Calculated properties

* cubic Y<sub>6</sub>Al<sub>2</sub>O (Fm-3m): SCAN+rVV10 (remark: doubtful: the average over energy may be far from the value at the Fermi level itself, and can even change the other way) DOS near E<sub>F</sub> (about ±0.2 eV) 0.843 states/eV per atom
* rhombohedral Zn<sub>2</sub>Al<sub>3</sub> (R-3m): HISS DOS near E<sub>F</sub> (about ±0.2 eV) 0.263 states/eV per atom
* FeB-type manganese monoboride, -2% biaxial strain in the (100) plane: PBEsol DOS near E<sub>F</sub> (about ±0.2 eV) 0.703 states/eV per atom, spin polarization ratio near the Fermi energy 33.03 %, largest atomic spin magnetic moment 1.698 Bohr magnetons, E(ε) − E(0) 11.63 meV per atom, average in-plane stress (tensile positive) -11.23 GPa
* monoclinic Ga<sub>4</sub>PSb<sub>3</sub> (Cm), -2.4% biaxial strain in the (001) plane, other dimensions held: PBEsol DOS near E<sub>F</sub> (about ±0.2 eV) 0.036 states/eV per atom, E(ε) − E(0) 13.50 meV per atom, average in-plane stress (tensile positive) -3.626 GPa